Simulation summary

When ordered GaTe0.5S0.5 in R-3m, No. 166 is calculated with r²SCAN, the heat of formation is -0.27 eV atom⁻¹.

When NiBrI in R3m, No. 160 is calculated with PBE+D3(BJ), the highest spin moment of any atom is 1.257 Bohr magnetons.

We ran GGA-PBEsol on In4PAs2Sb in Cm (-2.25% biaxial strain in the (001) plane, other dimensions held) and found that its calculated energy band gap is 0.00 eV.

When Mg2Zn2Si4P3N5 in P1, No. 1 (uniaxially strained by -1% along [100]) is calculated with PET-OMat-S (machine-learned potential), the average volume per atom is 13.8 Å^3/atom.